Zn<sub>3</sub>Fe<sub>9</sub>P<sub>8</sub>O<sub>32</sub> (space group P-1, no. 2) by r2SCAN+U => n(Zn 3d) per atom summed over filled states 10, Zn 3d-band center vs. VBM (occupied states) -5.76 eV, n(Fe 3d) per atom summed over filled states 6.2, Fe 3d-band center vs. VBM (occupied states) -3.22 eV, n(P 3p) per atom summed over filled states 1.0, P 3p-band center vs. VBM (occupied states) -6.89 eV
Zr<sub>2</sub>MgSe<sub>4</sub> (space group P2/m, no. 10) by r2SCAN => elastic constant C<sub>46</sub> 5.5 GPa